{"compound": "rhombohedral CaPd₄GaSn₂", "space_group": "#166", "method": "DFT (r2SCAN)", "unscreened plasma energy of free electrons [eV]": 6.02, "least unscreened plasma energy over polarisations [eV]": 4.69, "lowest plasmon [eV]": 11.98, "plasmonic quality −ε1/ε2 at 633 nm": 0.53, "sunlight absorbed by an opaque piece [%]": 34, "daylight through a 10 nm film [%]": 39}
{"compound": "tetragonal CrPd₂Pt₉", "space_group": "#123", "method": "DFT (r2SCAN)", "mean Bader basin volume (Cr) [Å³]": 9.2, "mean Bader basin volume (Pd) [Å³]": 13.6, "mean Bader basin volume (Pt) [Å³]": 16.0}
{"compound": "tetragonal LaPtCuSi₂", "space_group": "#119", "method": "DFT (r2SCAN)", "electrons per atom (filled shells, La 5d)": 2.3, "band centre from the Fermi level (filled shells, La 5d) [eV]": -2.79, "electrons per atom (filled shells, La 4f)": 0.2, "band centre from the Fermi level (filled shells, La 4f) [eV]": -2.25, "electrons per atom (filled shells, Pt 5d)": 9.0, "band centre from the Fermi level (filled shells, Pt 5d) [eV]": -4.00}
{"compound": "eta-carbide W₄Fe₂C", "method": "DFT (r2SCAN)", "site moments (Fe) [μB]": 2.29}
{"compound": "hexagonal GdAg₂Zn₃", "space_group": "#191", "method": "DFT (r2SCAN)", "formation energy [eV/atom]": -0.3}
{"compound": "orthorhombic NdNiGa₄", "space_group": "#63", "method": "DFT (r2SCAN)", "colour CIELAB (L*)": 82, "colour CIELAB (a*)": 1, "colour CIELAB (b*)": 0.00, "colour CIELAB (C*)": 1}
{"compound": "Sb(TeO3)Cl", "space_group": "Pnma", "method": "r²SCAN+rVV10 shifted to the HSE06 gap", "refractive index at 589 nm (along a)": 2.10, "refractive index at 589 nm (along b)": 2.23, "refractive index at 589 nm (along c)": 2.18}
{"compound": "trigonal KZnPuCl₆", "space_group": "#163", "method": "r²SCAN+rVV10", "distance to the next valence band of its spin [eV]": 0.00, "distance to the valence top of the other spin [eV]": 2.45}
{"compound": "monoclinic K₂SrAcO₄", "space_group": "#10", "method": "DFT (r2SCAN)", "electrons per atom (filled shells, O 2p)": 5.0, "band centre from the Fermi level (filled shells, O 2p) [eV]": -1.27}
{"compound": "C3H5N5", "space_group": "P21/c", "method": "r²SCAN+rVV10 shifted to the HSE06 gap", "refractive index at 589 nm (along b)": 1.59, "refractive index at 589 nm (at 47° from c)": 1.79, "refractive index at 589 nm (at 37° from a)": 2.08}
{"compound": "rhombohedral Ca₄Ag₃Si", "space_group": "#166", "method": "DFT (r2SCAN)", "interband ε2 (3 eV)": 8.3, "interband ε2 (5 eV)": 4.7}
{"compound": "monoclinic AgMg₅Se₆", "space_group": "#12", "method": "DFT (r2SCAN)", "permittivity at 633 nm (ε1)": 3.6, "permittivity at 633 nm (ε2)": 0.91}